First-principles data

compound, system, theory, remark, result
H-covered AlN(000-1), "reaction AlCH3(g) → AlCH3* (adsorption of a growth species), H on three top atoms in four, 1.00 nm² cell", r²SCAN+rVV10, includes a rearrangement of the surface, "change in the cell's outward dipole (with the molecule adsorbed, from the slab before adsorption) -0.79 e Å"
β-Si3N4(0001) with 6.0 NH2 and 6.0 NH per nm², "reaction N-GaEt2* + N2H4 → N-GaEt(NHNH2)* + C2H6 (co-reactant's ligand exchange; following N-H* + GaEt3 → N-GaEt2* + C2H6; the grafted Ga is bonded to one N and one NH2 of the surface), 1.50 nm² cell", r²SCAN+rVV10, -, "change in the cell's outward dipole (after the step, with any gaseous product gone, from the surface before the step) -0.02 e Å"
"Si(111), with one H on each top Si atom", "etch step (*Si)GeBr3 + HBr(g) → *SiH + GeBr4(g) (HBr breaking the last Ge-Si back bond), 1.15 nm² cell", r²SCAN+rVV10, -, "change in the cell's outward dipole (after the step, with any gaseous product gone, from the surface before the step) 0.38 e Å"
"OH-terminated SiO₂(101) (α-cristobalite, single silanols, 4.9 OH nm⁻²)", "etch step (*NH)SiF(CH3)2 + HF(g) → *NH2 + SiF2(CH3)2(g) (HF breaking the last Si-N back bond), 1.63 nm² surface cell", r²SCAN+rVV10, -, "change in the cell's outward dipole (after the step, with any gaseous product gone, from the surface before the step) -0.26 e Å"
"hydroxylated α-Al₂O₃(0001), with 15.3 bridging OH per nm²", "reaction O-H* + Mg(EtCp)2 → O-Mg(EtCp)* + EtCpH (first ligand exchange), 1.37 nm² supercell", r²SCAN+rVV10, -, "change in the cell's outward dipole (after the step, with any gaseous product gone, from the surface before the step) -0.61 e Å"